hybrid DFT (HSE06) predicts that a neutral missing scandium atom (v$_{\mathrm{Sc}}$) (next to 5 Br and 1 Ni) in NiSc$_7$Br$_{12}$ (space group R$\bar{3}$) (40-atom supercell) has a net spin moment of the cell of 1 μB and a largest spin moment on one atom of 0.501 μB.

PET-OMat-S (machine-learned potential) gives Zn$_5$Cd$_2$S$_5$Se$_2$ (space group R3m) an elastic constant C44 of 22.29 GPa and a Poisson's ratio (Hill average) of 0.308.

DFT-PBEsol predicts that Cu substituting for Zn in ScAg2ZnF7 (space group Imm2) (1 in 4) has a calculated gap between filled and empty levels of 0.695 eV.

DFT (r2SCAN) gives a neutral Al-on-Cr antisite in CrPt2Al (space group P4/mmm) (32-atom cell) a mean outward shift of the defect site's first shell of neighbours of -0.016 Å and a largest shift of a host atom of 0.054 Å.

HISS+SOC gives SnGeTe$_2$(1 0 0) surface (space group Fdd2) (19.4 Å thick film) an ionization energy of 4.78 eV.

DFT (r2SCAN) gives a neutral P vacancy (site 1 of 2) in In7P2As4Sb (space group R3m) (42-atom cell, from the pure elements) (remark: doubtful) a formation energy of 2.71 eV.

DFT-PBEsol predicts that Rh$_2$Cr (space group I4$_1$/amd) has a lowest optical phonon at the zone centre (negative if imaginary) of 96.45 cm⁻¹.

SevenNet-l3i5 (machine-learned potential) gives Pb2SnSTeSe (space group Cm) an energy of mixing from Pb2SnSTe2 and Pb2SnSSe2 in the P3m1 structure of 8.241 meV/atom.

DFT (r2SCAN) gives Pb substituting for Ag in Ag2CdSnS4 (space group Pmn21) (1 in 8) a lattice constant a of 8.034 Å, a lattice constant b of 7.290 Å, a lattice constant c of 6.879 Å, a mean distance from the doped site to its 4 nearest neighbours of 2.832 Å and a change in volume per atom of 2.343 %.

r²SCANh gives a palladium-for-nickel substitution (Pd$_{\mathrm{Ni}}$) in CdI2-type nickel(IV) oxide (site fraction 1/18) a calculated widest gap near the Fermi level of 2.179 eV and a calculated gap between filled and empty levels of 2.179 eV.

DFT (r2SCAN) gives N substituting for S (site 2 of 3) in Pb6S5Se (space group P-3m1) (1 in 15) (remark: doubtful: the moment doesn't fit the electron count, so bands are partly filled on this k-mesh) a net spin moment of the cell of 0.763 μB and a largest spin moment on one atom of 0.112 μB.

DFT (r2SCAN) gives CrKCs$_2$Br$_6$ (space group Fm$\bar{3}$m) a volume of 35.7 Å³ per atom.

PET-OMat-S (machine-learned potential) gives an arsenic-for-sulfur substitution (As$_{\mathrm{S}}$) in Cu$_2$MgSiS$_2$Se$_2$ (space group C2) (site fraction 1/8) a substitution energy of 1.62 eV.

DFT (r2SCAN) predicts that Mn substituting for Ru in SrRu2SiP (space group I4mm) (1 in 10) (remark: doubtful: it includes the strain energy of another functional's geometry) has a substitution energy of 1.08 eV.

DFT (LDA) predicts that an iodine-for-selenium substitution (I$_{\mathrm{Se}}$) (site 1 of 2) in Zr$_6$C$_2$NSe$_3$ (space group C2/m) (site fraction 1/9) (remark: doubtful: it includes the strain energy of another functional's geometry) has a substitution energy of 2.08 eV.

hybrid DFT (HSE06) gives AlIrMnNb(1 1 0) surface (space group F$\bar{4}$3m) (6.4 Å thick film) (remark: doubtful: it includes the strain energy of another functional's geometry) a surface energy of 1.65 J/m².

DFT (r2SCAN) gives a (100)-oriented film of CuAuRb$_2$Te$_2$ (ca. 8 Å thick, in the ordered crystal's own setting, outermost Rb sites occupied by K) an ionization energy of 3.80 eV.

DFT (r2SCAN) predicts that LiCsTeCl$_6$ (space group P312) has a volume of 33.6 Å³ per atom.

HISS gives MoWGeSi$_3$(0 1 0) surface (space group Cmcm) (11.9 Å thick film) a work function of 4.66 eV.

DFT-PBEsol predicts that a neutral missing rhodium atom (v$_{\mathrm{Rh}}$) (next to 12 Rh) in CuRh$_3$ (space group P$\bar{6}$m2) (36-atom supercell) (remark: doubtful: the average over energy may be far from the value at the Fermi level itself, and can even change the other way) has a density of states within about 0.4 eV of the Fermi level of 1.418 states/eV per atom.

optB86b-vdW predicts that AuRh$_2$Hf$_2$ (space group P4/mbm) (remark: doubtful: it includes the strain energy of another functional's geometry) has a formation energy of -0.74 eV per atom.

PET-OMat-S (machine-learned potential) predicts that TiTaSi$_3$C$_5$ (space group Cm) has a shear modulus (Hill average) of 80.01 GPa, a Young's modulus (Hill average) of 210.1 GPa, a highest zone-centre vibration of the computed cell of 767.5 cm⁻¹, an energy of mixing from Ti2Si3C5 and Ta2Si3C5 in the Cm structure of -17.34 meV/atom, a Poisson's ratio (Hill average) of 0.313 and a longitudinal speed of sound in a polycrystal of 7.476 km/s.

hybrid DFT (HSE06) gives Cs3RbF8 (space group Immm) a density of states within about 0.4 eV of the Fermi level of 0.508 states/eV per atom and an energy of mixing from CsF2 and RbF2 in the I4/mmm structure of 3.798 meV/atom.

r²SCAN+rVV10 gives a neutral missing nickel atom (v$_{\mathrm{Ni}}$) in NiPd$_9$Fe$_2$ (space group P4/mmm) (48-atom supercell) a density of states within about 0.4 eV of the Fermi level of 0.790 states/eV per atom, a spin polarisation near the Fermi level of -42.25 % and a largest spin moment on one atom of 3.563 μB.

OFR2 gives Se substituting for B (site 4 of 4) in W3CrB4 (space group P1) (1 in 16) (remark: doubtful: it includes the strain energy of another functional's geometry) a substitution energy of 4.83 eV.

DFT-PBEsol gives an aluminum-for-copper substitution (Al$_{\mathrm{Cu}}$) in B2 CuPd (site fraction 1/16) a substitution energy of -2.81 eV.

DFT (LDA) gives a (001)-oriented film of Ni$_4$Rh$_3$ (≈12-Å-thick layer, film plane {100} in the underlying cubic frame, outermost Rh exchanged for Ru) a density of states within about 0.2 eV of the Fermi level of 1.805 states/eV per atom, a spin polarisation near the Fermi level of -17.40 % and a largest spin moment on one atom of 0.543 μB.

DFT-PBEsol predicts that a phosphorus-for-nitrogen substitution (P$_{\mathrm{N}}$) (site 2 of 3) in Nb$_6$CN$_5$ (space group P$\bar{6}$m2) (site fraction 1/20) has a substitution energy of 2.83 eV.

HISS gives the (0 0 1) face of SrO$_2$ (strontium dioxide) (space group Immm) (9.7 Å thick film) a calculated band gap of 4.41 eV.

DFT (r2SCAN) gives a neutral missing platinum atom (v$_{\mathrm{Pt}}$) (site 1 of 2) in Pt$_3$Cs$_2$Te$_4$ (space group Fmmm) (relative to the pure elements, supercell of 36 atoms) a formation energy of 1.75 eV.

DFT (r2SCAN) gives BiSrO$_2$Br(1 1 0) surface (space group P2$_1$/m) (10.8 Å thick film) an ionization energy of 6.19 eV.

optB88-vdW predicts that Sn$_3$Zn$_3$Cu$_6$S$_8$Se$_4$ (space group Cm) has a calculated gap between filled and empty levels of 0.051 eV.